Simulation summary

Compound & Case & Theory & Remark & Result \\
\hline
thermal ALD of CoSi on Co/Si-terminated CoSi(100) from CoCl2, then SiH4, then H2 & doses: 10 Pa for 2 s then 100 Pa for 10 s then 100 Pa for 10 s, with 5 s purges & a mean-field microkinetic model on rev-vdW-DF2 (worse than guessing on published processes) & this model missed its lab check; growth from the precursor alone may be false; some by-products' volatility is assumed; self-limited growth, off the film's composition; the amount may depend on the film's assumed reach & net Co growth per cycle (300 °C) 19 atoms/nm²; net Si growth per cycle (300 °C) 39 atoms/nm² \\
thermal ALD of CoSi2 on Si-terminated CoSi2(111) from Co(iPr-amd)2, then SiH4, then H2 & doses: 10 Pa for 2 s then 100 Pa for 10 s then 100 Pa for 10 s, with 5 s purges, iPr-amd: N,N'-diisopropylacetamidinate & a mean-field microkinetic model on optB88-vdW//rev-vdW-DF2 (worse than guessing on published processes) & this model missed its lab check; growth from the precursor alone may be false; the precursor already loosens a ligand as it lands; the model has no sink for the precursor's carbon, so any that stays limits growth; saturation is unsure, as dense layers rebuild the surface; self-limited growth, with solid Si3N4 favoured; growth that counts as self-limited may still rise with the dose & net Co growth per cycle (400 °C) 10 atoms/nm²; net Si growth per cycle (400 °C) 20 atoms/nm² \\